missing O atom near the interface of amorphous HfO2 with amorphous SiO2, 2.7 Å into the amorphous HfO2 from interface 1, total charge 0, reaction: the O vacancy + H2 → 2 H on its cations / RPBE (remark: one path at one site in one model; not checked against measurements) / energy of the initial state relative to the neutral site alone and H2 in the gas 1.55 eV / energy of the transition state relative to the neutral site alone and H2 in the gas 1.74 eV / energy of the final state relative to the neutral site alone and H2 in the gas -0.69 eV
a regular Si-O bond near the interface of nitrided SiO2 on Si(001), 0.9 Å into the amorphous SiO2 from interface 1, total charge 0, reaction: among the atoms of Si-O + H2, a step that breaks H-H and forms Si-H and O-H / r2SCAN+rVV10 (remark: one path at one site in one model; not checked against measurements) / energy of the initial state relative to the neutral site alone and H2 in the gas -0.10 eV / energy of the final state relative to the neutral site alone and H2 in the gas 2.22 eV
regular Al-O bond near the a-Al2O3/a-In3GaZn2O8 interface, 0.1 Å into the amorphous In3GaZn2O8 from interface 1, total charge 0, reaction: Al-O + H2 → Al-H + H-O / r2SCAN (remark: one path at one site in one model; not checked against measurements) / energy of the initial state relative to the neutral site alone and H2 in the gas 0.65 eV / energy of the transition state relative to the neutral site alone and H2 in the gas 2.85 eV / energy of the final state relative to the neutral site alone and H2 in the gas 1.88 eV
regular Al-O bond near the a-Al2O3/a-InGa3Zn2O8 interface, 0.1 Å into the amorphous InGa3Zn2O8 from interface 1, total charge 0, reaction: among the atoms of Al-O + H2, a step that breaks In-O and H-H and forms In-H, Zn-O and O-H / HSE06 (remark: one path at one site in one model; not checked against measurements) / energy of the initial state relative to the neutral site alone and H2 in the gas 1.27 eV / energy of the final state relative to the neutral site alone and H2 in the gas 2.16 eV
O vacancy near an interface of the HfO2/SiO2/Si(110) stack, 0.5 Å into the amorphous SiO2 from interface 1, the upper (110) face of Si against SiO2, total charge 0, reaction: Si-Si + H2 → Si-H + H-Si / r2SCAN (remark: one path at one site in one model; not checked against measurements) / energy of the initial state relative to the neutral site alone and H2 in the gas 0.81 eV / energy of the transition state relative to the neutral site alone and H2 in the gas 1.99 eV / energy of the final state relative to the neutral site alone and H2 in the gas 0.08 eV
a regular Si-Si bond near the interface of Si4O5N2 on Si(001), 1.0 Å into the Si from interface 1, total charge 0, reaction: Si-Si + H2 → Si-H + H-Si / HISS (remark: one path at one site in one model; not checked against measurements) / energy of the initial state relative to the neutral site alone and H2 in the gas -0.01 eV / energy of the transition state relative to the neutral site alone and H2 in the gas 2.33 eV / energy of the final state relative to the neutral site alone and H2 in the gas 0.40 eV
an O vacancy near the interface of amorphous SiO2 on amorphous InGaZnO4, 6.4 Å into the amorphous InGaZnO4 from interface 1, total charge 0, reaction: the O vacancy + H2 → 2 H on its cations / HSE06 (remark: one path at one site in one model; the reactants have a lower arrangement; not checked against measurements) / energy of the initial state relative to the neutral site alone and H2 in the gas 1.38 eV
regular In-O bond near the a-Al2O3/a-InGaZnO4 interface, 3.3 Å into the amorphous InGaZnO4 from interface 2, total charge 0, reaction: In-O + H2 → In-H + H-O / RPBE (remark: one path at one site in one model; may include a change elsewhere in the stack; not checked against measurements) / energy of the initial state relative to the neutral site alone and H2 in the gas 0.67 eV / energy of the transition state relative to the neutral site alone and H2 in the gas 1.68 eV
regular Si-O bond near the interface of nitrided SiO2 on 4H-SiC(11-20), 0.7 Å into the amorphous SiO2 from interface 1, total charge 0, reaction: Si-O + H2 → Si-H + H-O / HISS (remark: one path at one site in one model; not checked against measurements) / energy of the initial state relative to the neutral site alone and H2 in the gas 0.26 eV / energy of the transition state relative to the neutral site alone and H2 in the gas 2.87 eV / energy of the final state relative to the neutral site alone and H2 in the gas 2.14 eV
an O vacancy near the interface of amorphous Al2O3 on amorphous SiO2, 6.1 Å into the amorphous SiO2 from interface 1, total charge 0, reaction: among the atoms of Si-Si + H2, a step that breaks H-H and forms Si-H and Si-H / HSE06 (remark: one path at one site in one model; may include a change elsewhere in the stack; not checked against measurements) / energy of the initial state relative to the neutral site alone and H2 in the gas 0.01 eV / energy of the final state relative to the neutral site alone and H2 in the gas -2.99 eV
regular Al-O bond near the interface of amorphous Al2O3 on β-Ga2O3(-201), 1.7 Å into the amorphous Al2O3 from interface 1, total charge 0, reaction: among the atoms of Al-O + H2, a step that breaks Al-O and forms Al-H / r2SCAN (remark: one path at one site in one model; an end point may not be fully relaxed; the path dips below its start; not checked against measurements) / energy of the initial state relative to the neutral site alone and H2 in the gas 2.35 eV
missing O atom near the interface of amorphous HfO2 with amorphous InGaZnO4, 0.5 Å into the amorphous InGaZnO4 from interface 2, total charge 0, reaction: the O vacancy + H2 → 2 H on its cations / HISS (remark: one path at one site in one model; the H2 is bound to the site; the reactants have a lower arrangement; not checked against measurements) / energy of the initial state relative to the neutral site alone and H2 in the gas 1.26 eV
an O vacancy near the interface of amorphous Al2O3 on bixbyite In2O3(001), 1.1 Å into the amorphous Al2O3 from interface 2, total charge 0, reaction: the O vacancy + H2 → 2 H on its cations / r2SCAN+rVV10 (remark: one path at one site in one model; an end point may not be fully relaxed; may include a change elsewhere in the stack; not checked against measurements) / energy of the initial state relative to the neutral site alone and H2 in the gas 0.55 eV / energy of the final state relative to the neutral site alone and H2 in the gas -0.67 eV
missing O atom near the interface of amorphous HfO2 with amorphous Al2O3, 1.9 Å into the amorphous HfO2 from interface 1, total charge 0, reaction: the O vacancy + H2 → 2 H on its cations / HSE06 (remark: one path at one site in one model; not checked against measurements) / energy of the initial state relative to the neutral site alone and H2 in the gas 0.22 eV / energy of the transition state relative to the neutral site alone and H2 in the gas 0.34 eV / energy of the final state relative to the neutral site alone and H2 in the gas -1.04 eV
oxygen monovacancy in the near-interface region of HfO2/SiO2 on (001) Si0.75Ge0.25 under Si-matched in-plane strain, 1.2 Å into the amorphous SiO2 from interface 1, the upper (001) face of Si0.75Ge0.25 against SiO2, total charge 0, reaction: Si-Si + H2 → Si-H + H-Si / HISS (remark: one path at one site in one model; not checked against measurements) / energy of the initial state relative to the neutral site alone and H2 in the gas -0.24 eV / energy of the transition state relative to the neutral site alone and H2 in the gas 1.88 eV / energy of the final state relative to the neutral site alone and H2 in the gas -1.85 eV
missing O atom near the interface of amorphous HfO2 with amorphous InGaZn4O7, 2.9 Å into the amorphous InGaZn4O7 from interface 2, total charge 0, reaction: the O vacancy + H2 → 2 H on its cations / r2SCAN+rVV10 (remark: one path at one site in one model; the reactants have a lower arrangement; not checked against measurements) / energy of the initial state relative to the neutral site alone and H2 in the gas 0.48 eV
O vacancy near an interface of the Hf0.5Zr0.5O2/SiO2/Si(001) stack, 0.1 Å into the amorphous SiO2 from interface 2, the first interface of SiO2 with Hf0.5Zr0.5O2, total charge 0, reaction: the O vacancy + H2 → 2 H on its cations / HISS (remark: one path at one site in one model; not checked against measurements) / energy of the initial state relative to the neutral site alone and H2 in the gas 0.62 eV / energy of the transition state relative to the neutral site alone and H2 in the gas 1.13 eV / energy of the final state relative to the neutral site alone and H2 in the gas -1.69 eV
an O vacancy near the interface of amorphous HfO2 on amorphous InGa3Zn2O8, 1.0 Å into the amorphous HfO2 from interface 1, total charge 0, reaction: the O vacancy + H2 → 2 H on its cations / r2SCAN+rVV10 (remark: one path at one site in one model; the H2 is bound to the site; the reactants have a lower arrangement; not checked against measurements) / energy of the initial state relative to the neutral site alone and H2 in the gas -0.11 eV
regular Hf-O bond near the interface of amorphous HfO2 on monolayer WS2, 2.2 Å into the amorphous HfO2 from interface 1, total charge 0, reaction: Hf-O + H2 → Hf-H + H-O / HISS (remark: one path at one site in one model; not checked against measurements) / energy of the initial state relative to the neutral site alone and H2 in the gas 0.50 eV / energy of the transition state relative to the neutral site alone and H2 in the gas 1.23 eV / energy of the final state relative to the neutral site alone and H2 in the gas 0.91 eV
single O vacancy in the near-interface region of an amorphous SiO2/(-201)-oriented β-Ga2O3 structure, 1.0 Å into the β-Ga2O3 from interface 1, total charge 0, reaction: the O vacancy + H2 → 2 H on its cations / HISS (remark: one path at one site in one model; a lower spin state wasn't relaxed; not checked against measurements) / energy of the initial state relative to the neutral site alone and H2 in the gas 2.74 eV / energy of the final state relative to the neutral site alone and H2 in the gas -1.60 eV
regular Al-O bond near the a-Al2O3/a-InGaZn4O7 interface, 1.3 Å into the amorphous Al2O3 from interface 2, total charge 0, reaction: Al-O + H2 → Al-H + H-O / RPBE (remark: one path at one site in one model; not checked against measurements) / energy of the initial state relative to the neutral site alone and H2 in the gas 1.04 eV / energy of the final state relative to the neutral site alone and H2 in the gas 3.09 eV